Simulation summary

CrVCl6, nanosheet, uniaxial strain εyy = +0.5%, y in-plane and ⊥ shortest lattice vector; DFT-r2SCAN; ionization potential 6.59 eV
In3Se2S, nanosheet, biaxial strain ε∥ = +0.5%; HSE06@PBE (remark: doubtful); ionization potential 6.53 eV